Calculated properties

Calculations on RbIr4Al3Sn (P4/nmm, No. 129) with r2SCAN+rVV10 yield a mass density of 10.54 g/cm3, an energy of cohesion of 5.82 eV per atom and a DOS(EF) of 0.268 per eV per atom.
With r2SCAN, we obtain for Fe2TiSi (Fm-3m, No. 225) a modulus of elasticity in shear of 171 GPa and a Young's modulus E of 419 GPa.